PaCmO4 in R-3m was studied in r²SCAN, where its size of the spin moment μ_S per curium atom with spin-orbit interaction included equals 6.29 μB.